{"formula": "Y6SeO12", "sg": "R-3", "case": "interstitial O", "xc": "r2SCAN with HSE06 band edges", "transition level ε(+1/0) measured from the VBM [eV]": 0.96, "transition level ε(+1/0) measured down from the CBM [eV]": 2.96, "transition level ε(0/−2) measured from the VBM [eV]": 2.15, "transition level ε(0/−2) measured down from the CBM [eV]": 1.76}
{"formula": "Zn8TeSe7", "sg": "F-43m, #216", "case": "tellurium-on-zinc antisite, 16e site (0.62, 0.62, 0.62)", "xc": "r2SCAN with HSE06 band edges", "remark": "further charges may be stable", "transition level ε(−1/−2) measured from the VBM [eV]": 2.10, "transition level ε(−1/−2) measured down from the CBM [eV]": 0.03}
{"formula": "β-Si3N4", "case": "magnesium incorporated on the silicon sublattice next to a hydrogen interstitial", "xc": "hybrid DFT (HSE06)", "transition level ε(0/−1) measured from the VBM [eV]": 0.70, "transition level ε(0/−1) measured down from the CBM [eV]": 5.07, "transition level ε(−1/−3) measured from the VBM [eV]": 4.67, "transition level ε(−1/−3) measured down from the CBM [eV]": 1.10}
{"formula": "CsAgCl2", "sg": "Cmcm", "case": "O on Cl's site, site 4c at 0 0.72 0.25", "xc": "hybrid DFT (HSE06)", "remark": "further charges may be stable", "transition level ε(0/−1) measured from the VBM [eV]": 1.25, "transition level ε(0/−1) measured down from the CBM [eV]": 2.54}